Simulation summary

With TASK on r²SCAN geometries, we obtain for O-doped BAs (F-43m, 5.7×10²⁰ cm⁻³, 1.56% of As sites substituted) (periodic neutral dopants on C2v sites, pristine r2SCAN cell, no SOC) (remark: not checked against measurements; another form is close in energy, and other methods may prefer it; one dopant per cell can't show mixed charge states) a number of free carriers per dopant atom in the host bands of 0.00.
With DFT (r2SCAN), we obtain for GaSb (F-43m) with O on 1.56% of the Sb sites (2.7×10²⁰ cm⁻³) (periodic array of neutral dopants, at the undoped r2SCAN+rVV10 lattice, site symmetry 3m, no spin-orbit coupling) (remark: not checked against measurements; another form is close in energy, and other methods may prefer it; one dopant per cell can't show mixed charge states) a number of free carriers per dopant atom in the host bands of 0.00.
Calculations on Zr_Mg-doped MgZnO2 (Pmc21) at 12.5% site fraction, 2.6×10²¹ Zr/cm³ (ordered-alloy crystal, periodically repeated neutral dopant, fixed undoped r2SCAN cell, mirror-only (m) site, no spin–orbit coupling) with DFT (r2SCAN) (remark: not checked against measurements; the host is distorted throughout the cell; another form is close in energy, and other methods may prefer it; one dopant per cell can't show mixed charge states) yield a number of free carriers per dopant atom in the host bands of 0.00.
Calculations on Cd-doped 3C-SiC (F-43m, 7.6×10²⁰ cm⁻³, 1.56% of Si sites substituted) (non-SOC calculation, ordered array of neutral impurities, host at its undoped r2SCAN lattice constants) with DFT (r2SCAN) (remark: not checked against measurements; one dopant per cell can't show mixed charge states) yield a number of free carriers per dopant atom in the host bands of 0.00.